Calculations on Mo((CH3)3CN)2(C2H5)Cl adsorbed on Mo(110) with rev-vdW-DF2 (remark: a bond is so stretched that an adsorbate may be little more than its pieces; some starts fell apart, so it may be short-lived) yield a max. Mo-N bond length (adsorbate) of 1.98 angstrom and a d(C–N) in the adsorbate of 1.48 angstrom.